{"compound": "ordered W0.75Mo0.25STe", "space_group": "#6", "system": "neutral S monovacancy (site 1 of 4), 24-atom supercell", "method": "r2SCAN+D3(BJ)", "density of states within about 0.4 eV of the Fermi level [states/eV per atom]": 0.281}
{"compound": "Ag", "space_group": "#225", "system": "neutral O interstitial, 27-atom supercell", "method": "PBEsol", "remark": "doubtful", "density of states within about 0.4 eV of the Fermi level [states/eV per atom]": 0.303}
{"compound": "Si2CGe", "space_group": "#156", "method": "GFN1-xTB (tight binding)", "density of states within about 0.4 eV of the Fermi level [states/eV per atom]": 0.070}
{"compound": "Ca2SnGe2", "space_group": "#127", "system": "substitutional Sb impurity at the Ge site, 25% Sb substitution", "method": "r²SCAN", "density of states within about 0.4 eV of the Fermi level [states/eV per atom]": 0.302}
{"compound": "MgZn2As2P4", "space_group": "#111", "system": "neutral Zn monovacancy, 36-atom supercell", "method": "r²SCAN", "density of states within about 0.4 eV of the Fermi level [states/eV per atom]": 0.390}
{"compound": "α-SnO", "space_group": "#129", "method": "PBEsol", "density of states within about 0.4 eV of the Fermi level [states/eV per atom]": 0.047}
{"compound": "L12 PdAu3", "space_group": "#221", "system": "neutral Pd-on-Au antisite, 32-atom supercell", "method": "PBE", "remark": "doubtful", "density of states within about 0.4 eV of the Fermi level [states/eV per atom]": 0.416}
{"compound": "Zr3WMo2N6", "space_group": "#146", "method": "PBEsol", "density of states within about 0.4 eV of the Fermi level [states/eV per atom]": 0.261, "shear modulus (Hill average) [GPa]": 157.5, "Young's modulus (Hill average) [GPa]": 403.9, "elastic constant C11 [GPa]": 431.5, "elastic constant C12 [GPa]": 255.6, "elastic constant C13 [GPa]": 178.2}
{"compound": "Ga6N3P2As", "space_group": "P3m1", "system": "Mg substituting for Ga (site 1 of 6), 16.7% Mg", "method": "r²SCAN", "density of states within about 0.4 eV of the Fermi level [states/eV per atom]": 0.142}
{"compound": "HfTiCo3GeSi3", "space_group": "#6", "method": "LDA", "density of states within about 0.4 eV of the Fermi level [states/eV per atom]": 0.684}
{"compound": "CoNi3Si8", "space_group": "#12", "system": "neutral Si monovacancy (site 2 of 4), 36-atom supercell", "method": "r²SCAN", "density of states within about 0.4 eV of the Fermi level [states/eV per atom]": 0.210}
{"compound": "Hf8C5", "space_group": "#166", "method": "PBEsol", "remark": "doubtful: the average over energy may be far from the value at the Fermi level itself, and can even change the other way", "density of states within about 0.4 eV of the Fermi level [states/eV per atom]": 0.391}